Simulation summary

strontium hexafluorogermanate (R-3m, rhombohedral); PBEsol+U; C13: 38.20 GPa; C33: 137.4 GPa; C44: 25.50 GPa; Hill-averaged Poisson ratio: 0.355; speed of sound (longitudinal, polycrystalline): 4.407 km/s; transverse sound velocity vt of the polycrystalline aggregate: 2.091 km/s
MgHg2SSe2 (P3m1, trigonal); r2SCAN; min. optical phonon freq. at Γ (imag. as negative): -86.72 cm^-1